Compound, Space group, System, Functional, Remark, Result
W, Im-3m, Ca on W's site, r2SCAN, not checked against measurements, E_sol(Ca) vs. bulk Ca 3.56 eV
HfC, Fm-3m, Ti_i defect, RPBE on r²SCAN geometries, not checked against measurements, E_sol(Ti) vs. bulk Ti 7.04 eV
Ni2Si, Pnma, "Ge on Si's site, rich limits set by the pure elements or spontaneous vacancies, ignoring other compounds", optB86b-vdW on r²SCAN geometries, not checked against measurements, heat of solution of bulk germanium at the Ni-rich limit -0.87 eV; heat of solution of bulk germanium at the Si-rich limit 0.74 eV
Re, P63/mmc, Y_Re defect, r2SCAN, not checked against measurements; may not be converged with the cell's size, E_sol(Y) vs. bulk Y 2.89 eV
TiN, Fm-3m, Bi on N's site, PBEsol on r²SCAN geometries, not checked against measurements, "heat of solution of bismuth (references: bulk Bi, N2) 12.80 eV"
Ti2AlN, P63/mmc, Zn on Ti's site, r2SCAN, not checked against measurements, heat of solution of zinc (references: bulk Zn and bulk Ti) 2.98 eV
interstitial Cr in a-SiN:H with 20 at.% H, -, "in the 0 charge state, mean over the most stable site of each cell", r2SCAN, not checked against measurements; the glass is a bond-switching model; the guest binds to a flaw of the glass in some cells, E_sol vs. bulk Cr 0.73 eV; solution energy (atomic Cr reference) -2.76 eV
AlV2C, P63/mmc, Sb_i defect, PBEsol on r²SCAN geometries, not checked against measurements; it pushes an atom of Al off its site, E_sol(Sb) vs. bulk Sb 4.17 eV
AlMo3, Pm-3n, "carbon trapped by the aluminum vacancy, C coordinated by 6 Mo, vacancy formation energy included, C from CH4 releasing H2, removed Al referenced to elemental Al", r2SCAN, not checked against measurements, dissolution energy neglecting zero-point vibrations 5.78 eV; zero-point-corrected energy of solution ΔE_sol 5.16 eV
Ti interstitial in a-Ni50Ta50, -, "seeded in the largest open-volume sites and relaxed, site-averaged", r2SCAN, not checked against measurements; a learned potential made the glass, E_sol vs. bulk Ti 0.23 eV; solution energy at the transition state of the lowest-barrier hop (bulk Ti reference) 1.83 eV
NbN, P-6m2, Os on Nb's site, optB86b-vdW on r²SCAN geometries, not checked against measurements, heat of solution of osmium (references: bulk Os and bulk Nb) 4.52 eV
AlOs, Pm-3m, "bromine trapped by the osmium vacancy, Br coordinated by 8 Al and 6 Os, vacancy formation energy included, Br from HBr releasing H2, removed Os referenced to elemental Os", r2SCAN, not checked against measurements, dissolution energy neglecting zero-point vibrations 4.27 eV; zero-point-corrected energy of solution ΔE_sol 4.26 eV